Simulation summary

When Pnma Ni2Si(001) on Cmc21 Mg2PN3(100) is calculated with r²SCAN+rVV10 with HSE06 band edges (remark: this method failed a lab check: a barrier's change between two metals on one substrate), the n-type Schottky barrier height is 3.12 eV and the p-type Schottky barrier height is 2.03 eV.
We ran r²SCAN+rVV10 with HSE06 band edges on barium carbonate (100) with a Ta3B2 (111) overlayer (remark: this method failed a lab check: a barrier's change between two metals on one substrate) and found that its n-type Schottky barrier height is 2.40 eV and its p-type Schottky barrier height is 3.86 eV.
When beryllium sulfide (110) with a hafnium diboride (10-11) overlayer is calculated with r²SCAN+rVV10 with HSE06 band edges (remark: this method failed a lab check: a barrier's change between two metals on one substrate), the n-type Schottky barrier height is 1.41 eV and the p-type Schottky barrier height is 2.67 eV.
When zinc oxide (11-20) with a CoPt (001) overlayer is calculated with r²SCAN+rVV10 with HSE06 band edges (remark: this method failed a lab check: a barrier's change between two metals on one substrate), the n-type Schottky barrier height is 0.20 eV and the p-type Schottky barrier height is 2.32 eV.
We ran r²SCAN with hybrid band edges on a 1L molybdenum disulfide channel with an a-Al0.5Ti0.5O1.5N0.17 dielectric (remark: a learned potential made the glass; this method failed its lab check) and found that its conduction band discontinuity (insulator relative to the semiconductor) is 1.05 eV and its valence band discontinuity (hole barrier) is 1.733 eV.
When molybdenum diselenide (0001) with a Pd5B2 (100) overlayer is calculated with r²SCAN+rVV10 with HSE06 band edges (remark: this method failed a lab check: a barrier's change between two metals on one substrate), the n-type Schottky barrier height is 0.55 eV and the p-type Schottky barrier height is 0.85 eV.
When AlInAs2 (112) [zincblende (110)] with a lanthanum dihydride (110) overlayer is calculated with r²SCAN+rVV10 with HSE06 band edges (remark: this method failed a lab check: a barrier's change between two metals on one substrate), the n-type Schottky barrier height is 0.11 eV and the p-type Schottky barrier height is 1.29 eV.
When manganese telluride (10-12) with a hexagonal cobalt (10-10) overlayer is calculated with r²SCAN+rVV10 with HSE06 band edges (remark: this method failed a lab check: a barrier's change between two metals on one substrate), the n-type Schottky barrier height is 0.69 eV and the p-type Schottky barrier height is 0.37 eV.